First-principles data

crystal & system & functional & remark & distance of the closest scandium atom from the vacancy site in the optimised geometry [angstrom] & distance of the closest aluminum atom from the vacancy site in the optimised geometry [angstrom] \\
\hline
short-circuited TiN(111)/Al0.67Sc0.33N(0001)/TiN(111) capacitor with a wurtzite film and Ti-terminated electrodes & 8 cation planes thick, ordered alloy with zigzag chains of the rarer cation, rock-salt TiN strained to fit the film, abrupt single-domain model, polarized from bottom to top, with one N vacancy in the outermost layer at the top interface, one per 55 Å², neutral cell & r2SCAN+rVV10 & not checked against measurements; the electrode is strained by up to 5.6% & 2.24 & 1.99 \\